low-density amorphous InGaZnO4 (4.75 g/cm³), In atom (bonded to 5 O; 2.72 Å from the defect) at interstitial H (charge -1; as a hydroxyl; nearest metals Zn at 2.3 Å, In at 2.6 Å, In at 2.7 Å, In at 2.8 Å and Ga at 2.9 Å); DFT (r2SCAN) (remark: such values missed their lab check, which had only other elements; a learned potential made the glass; metals trap two of the electrons, and in HSE06 such forms are almost never as stable as charge +1; includes a lasting rearrangement of the glass); ¹¹⁵In C_Q -181 MHz; electric-field-gradient (EFG) asymmetry η 0.46